| formula | functional | remark | σ of the lowest single-hop migration energy Em of N₂ over void-adjacent sites (q = 0) [eV] |
|---|---|---|---|
| molecular N₂ at an interstitial site in a-Ga-Zn-O (Ga:Zn atomic ratio 1:2) | HSE06 (relaxed in HSE06) | a learned potential made the glass; not checked against measurements; a lower hop is often missed; one hop doesn't show how mobile it is | 0.45 |